Computed values

We ran TASK on substitutional F on the N site near the interface of SiO2 on the polar faces of GaN (interface 1 (SiO2 on Ga-polar GaN(0001)), 3.2 Å into the GaN) (remark: one site in one model; the same calculation in HSE06 missed its lab check) and found that its transition level above valence band of GaN (+2/0) is 2.22 eV.

We ran HISS on an O-substituted two-Si-backed N dangling bond in the interface region of Si3N4 on polar GaN surfaces (a-Si3N4/GaN(000-1) N-face, interface 2, 2.5 Å into the a-Si3N4) (remark: one site in one model; one charge is only metastable; the same calculation in HSE06 missed its lab check) and found that its transition level above valence band of GaN (-1/-2) is 4.09 eV.

We ran HISS on interstitial O near the interface of Al2SiO5 on GaN(0001) (1.3 Å into the amorphous Al2SiO5 from interface 2, the N face, (000-1), of GaN against Al2SiO5, bonded to 2 Al + 1 Si at charge +2, bonded to 3 Al at charge -2) (remark: one site in one model; the defect moves or rebonds away from this site; the same calculation in HSE06 missed its lab check) and found that its transition level above valence band of GaN (+1/0) is 0.36 eV.